Compound & Symmetry & System & Method & Result & experiment \\
\hline
4H-silicon carbide & - & initial symmetry P63mc, configuration 1 & DFT-PBEsol & density 3.204 g/cm³; mean distance to the nearest neighbour 1.888 Å; lattice constant a 3.083 Å; lattice constant c 10.09 Å; shortest distance from Si to another atom 1.887 Å & density = 3.2 g/cm³ (4-layer polytype, ceramic, sintered, mixed 4H/6H, powder with 1.69 wt% O), a = 3.079, c = 10.073 Å (4H) \\
NbZrTa2O8 & P-4m2 & - & DFT-PBE & density 8.740 g/cm³; mean distance to the nearest neighbour 2.129 Å; lattice constant a 3.566 Å; lattice constant c 10.07 Å; mean distance from the Nb site to its 4 nearest neighbours 2.190 Å & - \\
thallium(I) chloride (TlCl) & Fm-3m, cubic & +1.5% uniaxial strain parallel to [001] & DFT-PBE & density 5.691 g/cm³; mean distance to the nearest neighbour 3.251 Å; shortest distance from Tl to its first shell of neighbours 3.251 Å; longest distance from Tl to its first shell of neighbours 3.309 Å; mean transverse strain -0.279 % & unstrained TlCl (NaCl structure, Fm-3m): density = 6.37 g/cm³ \\
RuSi$_{2}$ & Fm-3m, cubic & - & DFT-PBEsol & density 5.853 g/cm³; mean distance to the nearest neighbour 2.438 Å; lattice constant a 5.630 Å; mean distance from the Ru site to its 8 nearest neighbours 2.438 Å & - \\
AIS (AgInS$_{2}$) & Pmn2$_{1}$, orthorhombic & - & DFT-r2SCAN & density 4.775 g/cm³; mean distance to the nearest neighbour 2.448 Å & AgInS2 (chalcopyrite, I-42d): density = 5 g/cm³ (X-ray) \\
Ga4P3As & Amm2 & - & DFT-PBE & density 4.307 g/cm³; mean distance to the nearest neighbour 2.395 Å; lattice constant a 3.934 Å; lattice constant b 7.869 Å; lattice constant c 11.13 Å; mean distance from the Ga site to its 4 nearest neighbours 2.410 Å & - \\
NaBiO$_{2}$ & C2/m, monoclinic & - & DFT-PBE & density 6.063 g/cm³; mean distance to the nearest neighbour 2.197 Å; lattice constant a 13.06 Å; lattice constant b 3.452 Å; lattice constant c 6.439 Å; β of the conventional cell 94.99 ° & - \\
Sr2NiMoS6 & Fm-3m & - & DFT-PBEsol & density 4.364 g/cm³; mean distance to the nearest neighbour 2.480 Å; lattice constant a 9.263 Å; mean distance from the S site to its 2 nearest neighbours 2.316 Å & - \\